Simulation summary

hybrid DFT (HSE06) predicts that La6P5S (C2/m) has a DOS within ~0.4 eV of EF of 0.169 states/eV per atom.
r2SCAN+rVV10+SOC predicts that lead substituting for copper in SnCuScS3 (P2_1/m, no. 11) (1 in every 6 substituted) has a theoretical max. energy gap near EF of 0.292 eV and a theoretical electronic gap between occupied and empty levels of 0.000 eV.